Calculated properties

Formula & Space group & System & Theory & Remark & Result \\
\hline
Ru2Al3 & I4/mmm & B bound to the Al vacancy, lowest of the inequivalent Al sites, B coordinated by 4 Ru and 1 Al, vacancy formation included, B referenced to α-rhombohedral B, removed Al referenced to the pure element & r2SCAN meta-GGA & not checked against measurements & solution energy (without zero-point energy) 1.37 eV \\
V2AlC & P63/mmc & N trapped at a vacancy of C, N next to 6 V, including the vacancy's formation, N taken from NH3 with release of H2, removed C referred to the pure element & r²SCAN+rVV10 on rescaled r²SCAN geometries & not checked against measurements & solution energy (without zero-point energy) -0.37 eV; solution energy (with zero-point energy from r2SCAN) -0.78 eV \\
germanium interstitial in amorphous Ta40W35Si25 & - & inserted into the largest voids, then relaxed, average over sites & PBEsol on r²SCAN geometries & not checked against measurements; a learned potential made the glass; an estimate, as the glass settled further at some sites; the glass settled further at some sites & solution energy (against bulk Ge) 0.54 eV \\
hafnium carbide & Fm-3m & aluminum dopant on a hafnium site & PBEsol on r²SCAN geometries & not checked against measurements & solution energy (against bulk Al and bulk Hf) 4.03 eV \\
molybdenum interstitial in amorphous Na2Si2O5 & - & charge 0 e, most stable site in each amorphous cell, cell-averaged & r2SCAN meta-GGA & not checked against measurements; a learned potential made the glass & solution energy (against bulk Mo) 3.62 eV; solution energy (against a free Mo atom) -2.00 eV \\
dinickel silicide & Pnma & rhodium dopant on a silicon site & r2SCAN meta-GGA & not checked against measurements & solution energy (against bulk Rh and bulk Si) 2.31 eV \\
Ta4N3 & I4/mmm & Hf on Ta's site, vacancy-ordered rock-salt structure, the lowest of the inequivalent sites & r2SCAN meta-GGA & not checked against measurements; the ideal crystal is unstable in this method & solution energy (against bulk Hf and bulk Ta) -1.26 eV \\
tungsten carbide & P-6m2 & zinc at an interstitial site & RPBE on r²SCAN geometries & not checked against measurements & solution energy (against bulk Zn) 7.49 eV \\